When PtZn<sub>7</sub>Ag (Fmm2, #42) is calculated with PBEsol, the energy of formation is -0.15 eV per atom.
We ran r2SCAN on the (100) surface plane of CsKS (P4/nmm, #129) (d<sub>slab</sub> = 15.1 Å) and found that its ionization potential is 3.04 eV.
We ran r2SCAN on the (0001) surface of Fr2ThI6 (P-3m1) (13.7 Å film) and found that its electron affinity is 2.61 eV.
We ran PET-OMat-S (machine-learned potential) on the (110) surface plane of LaPd<sub>2</sub>GeSb (P4/nmm, #129) (d<sub>slab</sub> = 8.9 Å) and found that its surface energy is 0.87 J/m².
When In2Ir2O7 (Fd-3m) is calculated with SevenNet-l3i5 (machine-learned potential), the shear modulus (Hill average) is 80.63 GPa, the Young's modulus (Hill average) is 210.4 GPa, the elastic constant C11 is 288.1 GPa, the elastic constant C12 is 125.0 GPa, the elastic constant C44 is 80.01 GPa and the highest zone-centre vibration of the computed cell is 709.3 cm⁻¹.
We ran r2SCAN on a neutral Co antisite on the Nb site in NbCo<sub>2</sub>Cu (Fm-3m, #225) (32-atom host supercell) (remark: doubtful) and found that its mean outward shift of the defect site's first shell of neighbours is -0.106 Å and its largest shift of a host atom is 0.106 Å.
We ran HSE06 on the (0001) surface plane of BaMg<sub>3</sub> (P6<sub>3</sub>/mmc, #194) (d<sub>slab</sub> = 5.4 Å) (remark: doubtful: it includes the strain energy of another functional's geometry) and found that its surface energy is 0.45 J/m².
When the neutral H interstitial in Ti<sub>2</sub>TaB<sub>6</sub> (P-31m, #162) (27-atom host supercell) is calculated with HSE06, the density of states within about 0.4 eV of the Fermi level is 0.188 states/eV per atom.
When a neutral In antisite on the As site (site 2 of 4) in InGa<sub>3</sub>As<sub>4</sub> (P3m1, #156) (32-atom cell, μ<sub>i</sub> = μ<sub>i</sub>(pure element)) is calculated with PET-MAD-S 1.6 (machine-learned potential), the defect formation energy is 2.28 eV.
When CdCo<sub>2</sub>F<sub>6</sub> (P-31m, #162) is calculated with LDA+U, the largest spin moment on one atom is 2.748 μB.
We ran PBEsol+DMFT on Mn replacing Pd in PdSe<sub>2</sub> (Pbca, #61) (sublattice concentration 1/8) and found that its largest lasting moment of a d shell in the paramagnet is 0.629 μB and its largest instantaneous moment of a d shell is 2.032 μB.
We ran SCAN+rVV10 on Mg replacing In (site 3 of 4) in In<sub>3</sub>AsSb<sub>2</sub> (P-4m2, #115) (sublattice concentration 1/12) (remark: doubtful: it includes the strain energy of another functional's geometry) and found that its substitution energy is -0.06 eV.
We ran HSE06 on a neutral O-site vacancy (site 12 of 12) in VNb<sub>4</sub>O<sub>12</sub> (P1, #1) (34-atom host supercell) and found that its computed widest gap near the Fermi level is 1.606 eV, its computed gap between filled and empty levels is 1.419 eV, its net spin moment of the cell is 4 μB and its largest spin moment on one atom is 1.483 μB.
When Pt replacing Rh (site 1 of 3) in Sc<sub>2</sub>Ir<sub>3</sub>Rh<sub>3</sub>B<sub>4</sub> (P2/m, #10) (sublattice concentration 1/6) is calculated with PBEsol, the substitution energy is 0.14 eV.
When Fe replacing Pb (site 2 of 2) in PtNiPb<sub>2</sub>O<sub>6</sub> (R3, #146) (sublattice concentration 1/6) is calculated with PBEsol+DMFT (remark: not the ground state), the largest lasting moment of a d shell in the paramagnet is 4.767 μB and the largest instantaneous moment of a d shell is 4.790 μB.
We ran PBEsol on a neutral Te vacancy in Pb2SeTe (P4/nmm) (32-atom cell) (remark: doubtful) and found that its net spin moment of the cell is 0.116 μB and its largest spin moment on one atom is 0.013 μB.
We ran r2SCAN on a two-dimensional crystal of Ag<sub>2</sub>TcI<sub>6</sub> (R-3, #148) (1 monolayer) and found that its density of states within about 0.2 eV of the Fermi level is 1.323 states/eV per atom.
We ran HSE03 on the (100) surface plane of CaAuCuGe<sub>2</sub> (I-4m2, #119) (d<sub>slab</sub> = 10.6 Å) and found that its work function is 4.14 eV.
When Sn3Ge4 (P-1) is calculated with PBEsol, the density of states within about 0.4 eV of the Fermi level is 0.088 states/eV per atom.
We ran HSE06 on CoCl<sub>3</sub> (P-31m, #162) and found that its computed smallest direct gap is 3.381 eV.
When the (100) surface plane of MnFe<sub>3</sub>Co (Imm2, #44) (d<sub>slab</sub> = 3.6 Å) is calculated with HSE06, the net moment is 2.96 μB per atom.
We ran HSE06 on Zr replacing Ca in Ca<sub>2</sub>IrPt<sub>3</sub>Si<sub>4</sub> (C222, #21) (sublattice concentration 1/6) and found that its substitution energy is -0.09 eV.
We ran r²SCAN+SOC on the (110) surface of V3GaC (Cmcm) (5.7 Å film) and found that its work function is 3.68 eV.
When CoMnVS<sub>4</sub> (Cm, #8) is calculated with r2SCAN (remark: doubtful), the computed band gap is 0.00 eV.